Simulation summary

Q: What does rSCAN give for PtTiGeSi in #99?
A: The N(E) within ~0.2 eV of EF is 0.689 states/eV per atom and the average Fermi velocity is 4.105 10⁵ m/s.

Q: What does LDA give for C18H4Cl4As4S4 in #2 (under an applied pressure of 1 GPa)?
A: The volume is 13.8 Å³/atom.